Task: estimate the r2SCAN result for Cs2AgBiI5Br in I4mm (remark: doubtful: the cell and its end members may not have kept one structure).
Answer: energy of mixing from Cs2AgBiBr6 and Cs2AgBiI6 in the Fm-3m structure 4.703 meV/atom

Task: estimate the r2SCAN result for Cs₂AgBiI₄Br₂ in I4/mmm, no. 139 (remark: doubtful: the cell and its end members may not have kept one structure).
Answer: energy of mixing from Cs2AgBiBr6 and Cs2AgBiI6 in the Fm-3m structure 5.213 meV/atom